Task: estimate the r²SCAN+rVV10 result for the band of the O-H stretch of hydrogen-bonded OH bonded to Si (the higher in wavenumber of 2 such; one mode per cell) at the reacting site after the step O-H* + O-Ru(C5H5)* → (O)2Ru* + CpH (earlier: RuCp2 binds at O-H and loses Cp as CpH) on amorphous SiO2 with 4.1 OH per nm² (1.5 nm² cell) (remark: one small patch, and a learned potential made the glass; the product may have lower forms).
Answer: average length of the stretching bonds 0.968 angstrom, Cartesian spring constant between the bonded atoms along the internuclear axis 45.9 eV/Å² and HB length (H...O) 2.01 angstrom